First-principles data

Formula	Space group	Functional	Remark	Formation energy [eV/atom]	experiment
titanium ditelluride (TiTe2)	P63/mmc, no. 194	HSE06	doubtful: it includes the strain energy of another functional's geometry	-0.75	TiTe2 (P-3m1): formation enthalpy -50.9 kcal/mol, or -0.736 eV/atom
FeNi4	Immm	SCAN	doubtful: it includes the strain energy of another functional's geometry	-0.07	-
ScTiZn	P4/nmm	r²SCAN+SOC	-	-0.22	-
wurtzite boron arsenide	-	r²SCAN+SOC	doubtful: it includes the strain energy of another functional's geometry	-0.10	-
CrP2	P63/mmc	RPA@r²SCAN	-	-0.33	-
RbKAg2Se2	P4mm, no. 99	TM	-	-0.66	-
Sr4TiSnO8	C2/m, no. 12	HSE06	doubtful: it includes the strain energy of another functional's geometry	-2.79	-
Ag2Cu5	I4/mmm, no. 139	AM05	doubtful: it includes the strain energy of another functional's geometry	0.05	-
CoNiSn2	P-3m1, no. 164	PET-OMat-S (machine-learned potential)	-	-0.14	-
Sn4SSe2Te	P2/m, no. 10	PET-MAD-S 1.6 (machine-learned potential)	-	-0.36	-
Li2SrSnTe3Se	Cm, no. 8	PBEsol	-	-0.91	-
Zn3SnS2Se2	Cmmm	r²SCAN+SOC	-	-0.49	-
Cd2HgZnTe4	P3m1, no. 156	PBEsol	-	-0.31	-
In3Al4P6As	R3m, no. 160	LDA	doubtful: it includes the strain energy of another functional's geometry	-0.42	-
AgCd2AlSe4	I-42m, no. 121	rSCAN	doubtful: it includes the strain energy of another functional's geometry	-0.75	-
Ca2PtSe	P4/mmm	PBEsol	-	-1.24	-
CaScNi2As2	P-3m1, no. 164	optB86b-vdW	doubtful: it includes the strain energy of another functional's geometry	-0.92	-
Sn3Si11	R3m, no. 160	r²SCAN	-	0.13	-
InGaAl2N3Sb	Pm, no. 6	OFR2	-	-0.47	-
VNO	P21/c, no. 14	r²SCAN	doubtful: two programs disagree under PBEsol	-1.47	-
Ti2SnS6	P-3m1, no. 164	r²SCAN+rVV10	-	-1.24	-
Zr3NbN4	I4/mmm, no. 139	r²SCAN+SOC	-	-1.73	-
V2W2CN3	Pmm2, no. 25	SOGGA	-	-0.68	-
Cu2Tl2STe3	C2, no. 5	vdW-DF-cx	doubtful: it includes the strain energy of another functional's geometry	-0.09	-